Computed values

When In2F3 in C2/m is calculated with r²SCAN, the K0 is 37 GPa.
We ran r2SCAN+D4 on GeAs2 in Pbam, #55 and found that its K0 is 26 GPa.
We ran r2SCAN+rVV10 on Ti8O13 in R-3, #148 and found that its K0 is 182 GPa.
When PtAu2Sn4 in R-3m is calculated with r2SCAN+rVV10, the K0 is 95 GPa.